Calculated properties

Within TM, Ti$_{6}$CuP$_{2}$ [P$\bar{6}$2m] is found to have an electronic DOS in a window of about ±0.2 eV centered on the Fermi energy of 0.796 states/eV per atom.
Within vdW-DF2, Ba2RuHgO6 [Fm-3m] is found to have an electronic DOS in a window of about ±0.2 eV centered on the Fermi energy of 0.555 states/eV per atom, a spin polarization near the Fermi level of 99.61 % and a max. atomic spin moment m$_{s}$ of 1.207 Bohr magnetons.
Within PBEsol+SOC, Fe$_{2}$Pt$_{2}$PdNi [P4mm] is found to have an electronic DOS in a window of about ±0.2 eV centered on the Fermi energy of 1.026 states/eV per atom, a max. atomic spin moment m$_{s}$ of 2.880 Bohr magnetons and a largest orbital moment magnitude on any atom of 0.067 Bohr magnetons.
Li$_{2}$NbF$_{6}$ [P$\bar{3}$1m] was studied in PBEsol, where its electronic DOS in a window of about ±0.2 eV centered on the Fermi energy equals 1.499 states/eV per atom, its arithmetic mean of the Voigt and Reuss shear moduli equals 33.62 GPa, its E$_{Hill}$ equals 85.00 GPa, its elastic stiffness coefficient c$_{11}$ equals 94.55 GPa, its elastic stiffness coefficient c$_{12}$ equals 34.11 GPa and its elastic stiffness coefficient c$_{13}$ equals 44.44 GPa.
Within r2SCAN, In2B2P3Sb [R3m] is found to have an electronic DOS in a window of about ±0.2 eV centered on the Fermi energy of 0.025 states/eV per atom.
FeB-type titanium monosilicide was studied in HSE06, where its electronic DOS in a window of about ±0.2 eV centered on the Fermi energy equals 0.198 states/eV per atom.
Within PBEsol, SrNi$_{2}$P$_{2}$ [I4/mmm] (-1.2% (110) biaxial strain) is found to have an electronic DOS in a window of about ±0.2 eV centered on the Fermi energy of 0.626 states/eV per atom, a strain energy E$_{s}$ of 1.543 meV per atom and an average in-plane stress (tensile positive) of -1.330 GPa.
RuAg [Pm$\bar{3}$m] was studied in r2SCAN, where its electronic DOS in a window of about ±0.2 eV centered on the Fermi energy equals 1.518 states/eV per atom and its average electron speed at the Fermi level equals 3.623 10⁵ m/s.
Within rSCAN, SrAgBi [P$\bar{6}$m2] is found to have an electronic DOS in a window of about ±0.2 eV centered on the Fermi energy of 0.168 states/eV per atom and an average electron speed at the Fermi level of 3.880 10⁵ m/s.
Within PBEsol, MnRh2Al [P4/mmm] is found to have an electronic DOS in a window of about ±0.2 eV centered on the Fermi energy of 0.468 states/eV per atom, an average electron speed at the Fermi level of 2.931 10⁵ m/s, a spin polarization near the Fermi level of 74.47 % and a max. atomic spin moment m$_{s}$ of 3.402 Bohr magnetons.
Within HSE06, CoAl$_{2}$ [Fm$\bar{3}$m] is found to have an electronic DOS in a window of about ±0.2 eV centered on the Fermi energy of 0.470 states/eV per atom and an average electron speed at the Fermi level of 7.835 10⁵ m/s.
Ca$_{2}$Fe$_{2}$Ge$_{2}$C [C2/m] was studied in PBEsol, where its electronic DOS in a window of about ±0.2 eV centered on the Fermi energy equals 0.459 states/eV per atom.
alpha-titanium [P6$_{3}$/mmc] (+4.5% shear deformation between [0001] and [11$\bar{2}$0]) was studied in SG4 (remark: doubtful: the average over energy may be far from the value at the Fermi level itself, and can even change the other way), where its electronic DOS in a window of about ±0.2 eV centered on the Fermi energy equals 1.133 states/eV per atom.
Within MS-PBEl, YPt$_{2}$Sn [P6$_{3}$/mmc] (+1.5% [1$\bar{1}$00] uniaxial strain) is found to have an electronic DOS in a window of about ±0.2 eV centered on the Fermi energy of 0.439 states/eV per atom.
Within MVS, MgFePd$_{6}$ [P4/mmm] is found to have an electronic DOS in a window of about ±0.2 eV centered on the Fermi energy of 0.797 states/eV per atom, a spin polarization near the Fermi level of -30.64 % and a max. atomic spin moment m$_{s}$ of 3.476 Bohr magnetons.
Sr$_{2}$Fe$_{2}$BiSbN [Cm] was studied in r2SCAN, where its electronic DOS in a window of about ±0.2 eV centered on the Fermi energy equals 0.220 states/eV per atom, its spin polarization near the Fermi level equals 15.73 % and its max. atomic spin moment m$_{s}$ equals 2.784 Bohr magnetons.